First-principles data

formula  system  theory  remark  relative energy (polar phase set to zero) [meV per 8-atom cell]
2D TaOBrI of NbOI2 type with alternating Br–I bridge order and metal pairing across Br  nonpolar reference, at the polar phase's lattice  GGA-PBEsol  not checked against measurements; it has no polar well  0.0